{"compound": "isolated system of one neutral magnesium atom and one neutral palladium atom", "system": "lowest electronic state found, relative to the separate atoms", "method": "scalar-relativistic PBE0", "remark": "not checked against measurements", "interaction energy ΔE_int at 1.8 Å [eV]": 0.841, "interaction energy ΔE_int at 2 Å [eV]": -0.773, "interaction energy ΔE_int at 2.2 Å [eV]": -1.334}
{"compound": "clean (110) surface of molybdenum", "system": "C atom (bonded to 2 H and 2 C) of intact adsorbed EtCOOH, coverage 0.89 per nm²", "method": "r²SCAN on r²SCAN+rVV10 geometries", "Bader charge on C in the ground state [e]": 0.06, "Bader charge on C in the core-hole state, including the charge of the hole [e]": -1.08, "Bader electrons gained by the adsorbate upon core-hole creation (overestimates the charge transfer)": 0.48}
{"compound": "bulk Ge (Fd-3m) containing Sn_Ge defects at a site fraction of 1.56% (6.8×10²⁰ cm⁻³)", "system": "periodic array of neutral dopants, at the undoped r2SCAN lattice, no spin-orbit coupling, conduction band edge taken at L", "method": "TASK on r²SCAN geometries", "remark": "not checked against measurements", "conduction electron group velocity as a fraction of the undoped band's at the filling level for one electron per dopant atom, corrected for folding by the dopant superlattice": 1, "Bloch character of the unfolded conduction band at the filling level for one electron per dopant atom [%]": 97, "Sn-projected weight of the conduction band at the EF expected for one electron per dopant [%]": 0.8, "wavefunction weight of the undoped conduction band on the replaced atom, at the nominal Fermi level for one electron per impurity atom [%]": 1.6}
{"compound": "a 4-atom Mg cluster on Cu(111)", "system": "lowest form found, unreacted with the surface", "method": "r²SCAN+rVV10", "remark": "this method missed its lab check; the program warned about an electronic state", "detachment energy of one atom to an isolated adatom [eV]": -0.11}
{"compound": "amorphous SiO2 surface bearing 4.1 OH groups per nm²", "system": "MoOCl4 adsorbed on a full inhibitor layer of (dimethylamino)trimethylsilane (bound by SiMe3(NMe2) + H* → SiC3H9* + C2H7N; 2.8 per nm²), 1.45 nm² cell, gas at 10 Pa", "method": "transition-state theory on r²SCAN+rVV10", "remark": "not checked against measurements; one patch of a glass that a learned potential made; the slab has a lower form; with estimated vibrations", "log10 of the equilibrium fractional coverage of the molecular (non-dissociated) precursor state at 400 °C, ignoring its reactions": -9.9}
{"compound": "bare Cu2O(111)", "system": "ordered monolayer of the amine C6H7N (R-NH2 → RNH2*, R = phenyl)", "method": "optB88-vdW on rev-vdW-DF2 geometries", "remark": "not checked against measurements; a non-stoichiometric surface may be more stable; a small difference, which magnifies errors; at one density or more, not every molecule is bonded to the surface; at one density or more, includes a rearrangement of the surface", "ΔE_rxn per additional molecule for a coverage change from 3.23 to 4.84 nm⁻² (exothermic if negative) [eV]": -0.7}
{"compound": "gaseous GaMe2(GeH3)", "system": "name: (germyl)dimethylgallium", "method": "ωB97X-D3(BJ)", "zero-point energy EZP [eV]": 2.573}
{"compound": "H-terminated Si(001)-(2×1) except at the reaction site", "system": "reaction SiHCl* → Si* + HCl(g) (elimination from an adsorbed fragment; the group's Cl leaves with one of its own H atoms) bridging neighbouring atoms of two dimers in one row (Si and Si), 2.36 nm² cell", "method": "r²SCAN+rVV10", "remark": "the reference surface relaxed to a lower form", "zero-point energy correction to the activation energy [eV]": -0.11, "ZPE(separated products) − ZPE(initial state) [eV]": -0.08}
{"compound": "isolated system of one neutral technetium atom and one neutral iridium atom", "system": "lowest electronic state found, spin-unrestricted", "method": "scalar-relativistic r²SCAN", "⟨S²⟩ at 0.35 Å": 1.41, "⟨S²⟩ at 0.4 Å": 2.00, "⟨S²⟩ at 0.45 Å": 2.02, "⟨S²⟩ at 0.5 Å": 6.01, "⟨S²⟩ at 0.6 Å": 12, "⟨S²⟩ at 0.7 Å": 12}
{"compound": "gaseous CrI3⁻", "system": "anion of: chromium triiodide", "method": "ωB97M-V//ωB97X-D3(BJ)", "ground-state spin multiplicity (2S + 1)": 5}
{"compound": "loss of Cl⁻ from FeCl2(CO) on gas-phase electron attachment to leave neutral FeCl(CO)", "method": "ωB97M-V//ωB97X-D3(BJ)", "remark": "not checked against measurements", "thermochemical threshold at 0 K [eV]": 0.15}
{"compound": "the gas-phase protolysis ScCl3 + CH3OH → Sc(CH3O)Cl2 + HCl", "method": "CCSD(T)//ωB97X-D3(BJ)", "remark": "the same calculation in ωB97M-V missed its lab check on transition metals' reaction enthalpies", "molar reaction enthalpy ΔrH at T = 298 K [kJ mol⁻¹]": 7.6}
{"compound": "amorphous Ga-Zn-O with Ga:Zn = 2:1", "system": "O atom (bonded to 3 Ga at 1.84 to 1.95 Å), defect-free, quenched sample 1", "method": "r²SCAN with semicore states", "remark": "such values missed their lab check; a learned potential made the glass", "¹⁷O quadrupole coupling constant (C_Q) [MHz]": 4.94}
{"compound": "freestanding ZrO2 membrane with (001) faces and 3 cation layers, derived from the polar oIII polymorph (Pca2_1)", "system": "polar axis c, 1×2 cell, with 1 × (O²⁻ added on the positive face and O²⁻ taken off on the negative face) per 53 Å² cell", "method": "r²SCAN+rVV10", "remark": "not checked against measurements; it may have no barrier to the lower form; only metastable; the k-mesh can miss a band edge", "ionisation energy EI on the P+ side [eV]": 7.79, "IE of the P⁻ face [eV]": 7.10, "electron affinity (positive polarization face) [eV]": 4.43, "Eea (negatively polarised face) [eV]": 3.74, "calculated bandgap (counting any surface states) [eV]": 3.36}
{"compound": "the gas-phase dissociative electron attachment e⁻ + N2H4 → N2H3 + H⁻", "system": "parent molecule: hydrazine", "method": "ωB97M-V//ωB97X-D3(BJ)", "remark": "not checked against measurements", "thermochemical threshold at 0 K [eV]": 2.66}
{"compound": "CH3F adsorbed on the Si-terminated TaSi2(10-12) surface", "method": "rev-vdW-DF2", "ΔZPE of adsorption [eV]": 0.02, "Bader charge on the adsorbate (net) [e]": -0.04, "ΔΦ upon adsorption (1 adsorbate per 1.53 nm²) [eV]": -0.18, "harmonic ν_max of the adsorbate [cm^-1]": 3033}
{"compound": "gas-phase reaction Al(CH3CH(CH2)CH3)Cl2 → AlCl2 + CH3CH(CH2)CH3", "method": "a collision-limit estimate on PBE0-D3(BJ) with Lindemann falloff", "remark": "not checked against measurements", "common logarithm of an upper bound to k in s⁻¹ at 300 °C, N2 bath gas at 100 Pa": -9.6}
{"compound": "one chlorine atom incorporated on the nickel sublattice of NiSi at 0.5 Å below the Ni/Si-terminated (111) face", "system": "axes b < a < c, Cl relaxes off the site", "method": "rev-vdW-DF2", "remark": "this method missed its lab check on pure metals; metastable, as the impurity lies lower away from the site; reference state: metastable, as a structure with a displaced host atom lies over 1 eV lower", "segregation energy ΔE_seg referenced to a like site 4.0 Å beneath the surface (negative values favour this site) [eV]": -4.29}
{"compound": "a-InGaZnO (In:Ga:Zn = 2:3:1)", "system": "Ga atom (neighbours O at 1.81, 1.81 and 1.83 Å; nearest metal Ga at 3.12 Å; 1.88 Å from the defect) at an O vacancy holding one H (charge 0; as H on metal; the missing O was bonded to 1 In and 2 Ga; nearest metals Ga at 1.8 Å, Ga at 1.9 Å, In at 2.2 Å, Ga at 3.5 Å and Ga at 3.8 Å)", "method": "HSE06 on r²SCAN geometries", "remark": "not checked against measurements; a learned potential made the glass; this method's Ga and In couplings were 30 to 70% too small in two measured radicals; the isotropic part lacks core polarization; this form is never the stable one in HSE06", "isotropic ⁶⁹Ga hyperfine interaction A_iso [MHz]": 354, "principal ⁶⁹Ga hyperfine coupling constant of smallest magnitude [MHz]": 319, "gallium-69 principal hyperfine parameter A of intermediate magnitude [MHz]": 321, "⁶⁹Ga hyperfine tensor eigenvalue of greatest magnitude [MHz]": 423}
{"compound": "B4 zinc oxide", "system": "As_{Zn} defect, charge +3, no free-carrier scattering, 1e20 defects/cm³", "method": "HSE06 (partly with r²SCAN force constants) + T-matrix and Boltzmann transport", "remark": "the same calculation in r2SCAN missed its lab check on dopants that give free carriers; the defect's scattering is probably a little low", "in-plane (⊥ c) lattice thermal conductivity at 300 K [W m-1 K-1]": 28.1, "lattice thermal conductivity along the c axis at 300 K [W m-1 K-1]": 27.2}
{"compound": "α-gallium nitride", "system": "Mo_{i} defect, in its lowest form at each charge", "method": "DFT-HSE06", "remark": "not checked against measurements", "formation energy change ΔE_form at the VBM for defect charge +2 and a -1.5% hydrostatic change in cell volume [meV]": 331, "formation energy change ΔE_form at the VBM for defect charge +2 and a +1.5% hydrostatic change in cell volume [meV]": -318, "E_form(ε_biax = -2%) − E_form(ε_biax = 0), (001) plane, q = +2, EF = EV [meV]": 874, "E_form(ε_biax = +2%) − E_form(ε_biax = 0), (001) plane, q = +2, EF = EV [meV]": -595, "ΔE_form (-1% strain, uniaxial stress ∥ [100], q = +2, EF at VBM, most stable orientation) [meV]": 201, "ΔE_form (+1% strain, uniaxial stress ∥ [100], q = +2, EF at VBM, most stable orientation) [meV]": -119}
{"compound": "intermediate in the aqueous cleavage of the Sn-O bond of Sn(OH)3-OIn(OH)2(H2O) (a cluster model of an oxide of In, Ga, Zn or Sn, such as IGZO or ITO) by HF", "system": "3 further explicit waters, etchant at 1 mol/L, a path on which the metal first binds the new group; at this point: with the bond whole and a new group other than water on the metal", "method": "ωB97M-V/SMD//B3LYP-D4", "Wiberg bond order between the central Sn and the leaving O": 0.42, "net atomic charge of the tin centre from intrinsic atomic orbitals [e]": 1.99, "leaving O atom charge (IAO) [e]": -0.88, "Wiberg bond order (WBO) of the new tin–fluorine bond": 0.45}
{"compound": "surface-bound AlF on the (0001) facet of ruthenium", "system": "1.02 nm² cell", "method": "rev-vdW-DF2", "remark": "not checked against measurements; at best metastable in rev-vdW-DF2; lies above a mixture of thinner and denser layers in rev-vdW-DF2", "average E_ads at 12.8 adsorbates/nm², negative for exothermic adsorption [eV]": -3.06}
{"compound": "gas-phase reaction Zr(NiPr2)(OMe)3 → Zr(NHiPr)(OMe)3 + propene", "method": "r²SCAN-D4//PBE0-D3(BJ)", "remark": "not checked against measurements", "one-step enthalpic barrier at 298 K [kJ mol⁻¹]": 259.9}
{"compound": "the transition state of the gas-phase reaction Si(CH3)3(N(CH3)2) + SiH(OSiH3)3 → Si(CH3)3(Si(OSiH3)3) + HN(CH3)2", "system": "singlet path; second reactant: a molecular model of a hydride; surface modeled: silica", "method": "ωB97X-D3(BJ)", "Si···N separation in the bond undergoing cleavage [Å]": 1.91, "MBO of the breaking Si–N bond": 0.69, "H···Si separation in the bond undergoing cleavage [Å]": 2.38, "MBO of the breaking H–Si bond": 0.18, "Si···Si distance (forming bond) [Å]": 3.02, "MBO(Si–Si) for the bond being formed": 0.36}
{"compound": "the reaction Ta((CH3)3CN)(N(CH3)2)2(NH2)* → Ta((CH3)3CN)(N(CH3)2)2(NH)* + H* on N-terminated ε-TaN(10-11)", "method": "optB88-vdW//rev-vdW-DF2", "remark": "this method puts whole depositions too far uphill", "ΔrE for separately adsorbed species [eV]": -1.14}
{"compound": "amorphous Si3N4 with 4.3 NH2 and 4.3 NH per nm² versus amorphous SiO2 with 4.1 OH per nm²", "system": "initial uptake of HfCl4 with no inhibitor, precursor at 10 Pa", "method": "transition-state theory on HSE06-D3(BJ)//r²SCAN+rVV10 (no better than guessing on published processes)", "remark": "r2SCAN+rVV10 missed its lab check on sticking probabilities; first steps on ideal surfaces, not a film's selectivity; one patch of a glass that a learned potential made; the slab has a lower form; this approach missed its lab check on selectivity; uptake on Si3N4 may be too high", "difference in log10 uptake rate between Si3N4 and SiO2 (150 °C, first minus second)": 0.0, "difference in log10 uptake rate between Si3N4 and SiO2 (250 °C, first minus second)": 0.0, "difference in log10 uptake rate between Si3N4 and SiO2 (350 °C, first minus second)": 0.0}
{"compound": "RhAl", "space_group": "Pm-3m", "system": "Ru on Al's site at the antiphase boundary on (110), with a shift of 1/2[1-11], after sliding sideways from the ideal structure", "method": "PBEsol on r²SCAN geometries", "remark": "not checked against measurements; this method finds another magnetic state", "E_seg at the site nearest the fault plane, negative for binding [eV]": -0.632}
{"compound": "interstitial H in a stack of amorphous HfO2 between TiN(111) electrodes with 5.2 more O per nm²", "system": "0.9 Å from the electrode's outer plane at interface 1, 8.6×10¹³ per cm²", "method": "DFT-PBEsol", "remark": "one site in one model; includes a wider rearrangement of the stack; not checked against measurements", "defect formation energy at the electrode Fermi level, referenced to H2 molecules [eV]": -0.67}
{"compound": "*CH2C → *CHC + *H on the Co/Si-terminated CoSi(100) facet", "method": "rev-vdW-DF2", "remark": "this method missed its lab check", "activation energy from the adsorbed reactant [eV]": 0.84}
{"compound": "amorphous MoO3 surface bearing 4.1 OH groups per square nanometer, a model of the native oxide on Mo metal", "system": "reaction Ru(tmm)(CO)3 → Ru(tmm)(CO)2* + CO (Ru(tmm)(CO)3 = tricarbonyl(trimethylenemethane)ruthenium) at a full inhibitor layer of acetic acid (bound by AcOH + OH* → C2H3O2* + H2O; 4.1 per nm²), 1.46 nm² cell", "method": "rev-vdW-DF2//r²SCAN+rVV10", "remark": "not checked against measurements; a structure isn't fully relaxed; from a constrained structure, not a true saddle; one patch of a glass that a learned potential made; the reference layer relaxed to a lower form", "activation barrier from the adsorbed state [eV]": 1.71}
{"compound": "Si dangling bond (backed by two Si and one O) near the interface of SiO2 on Si(001) (model 3)", "system": "0.7 Å into the Si from interface 2, total charge 0, reaction: Si-H → H in one of that atom's back bonds", "method": "r²SCAN + harmonic transition-state theory", "remark": "one path at one site in one model; only H's modes are counted, with one too many at the saddle; no tunnelling; the same calculation in HSE06 missed its lab check", "deuterium kinetic isotope effect (kH/kD) on the forward rate constant at 125 °C": 1.4, "deuterium kinetic isotope effect (kH/kD) on the forward rate constant at 400 °C": 1.2}